Compound & Symmetry & Functional & Remark & Rb2PdSSe–K2PdSSe mixing energy (Cm endmembers as reference) [meV/atom] \\
\hline
Rb3K5Pd4S4Se4 & P1, No. 1 & LDA & doubtful: it includes the strain energy of another functional's geometry & 4.389 \\